Computed values

TASK on r2SCAN geometries predicts that SiGe (F-43m) with a substitutional bismuth concentration of 1.5×10²¹ cm⁻³ (6.25% of the silicon sublattice) (ordered alloy, periodic array of neutral dopants, at the undoped r2SCAN lattice, no spin-orbit coupling) (remark: the same calculation in HSE06 missed its lab check) has an optical effective mass of the undoped host in the rigid-band approximation at the same electron concentration of 0.383 mₑ and a rigid-band unscreened plasma energy of the pristine host at equal electron density of 2.30 eV.
ωB97M-V//ωB97X-D3(BJ) gives gas-phase WS3 fragmenting into WS2 and atomic sulfur (remark: not checked against measurements; a ground state's spin is unsure) a bond dissociation energy at 0 K of 4.60 eV.